DFT results

r²SCAN+rVV10 predicts that Mo-doped polar orthorhombic (Pca2_1) HfO2 with Mo on 12.5% of the cation sites and compensating vacancies on 6.25% of the cation sites (zero external stress, random alloy modelled by one Hf26Mo4O64 SQS) has a mean Bader charge of Mo of 2.83 e, a mean Bader charge of Hf of 2.73 e and a mean Bader charge of O of -1.28 e.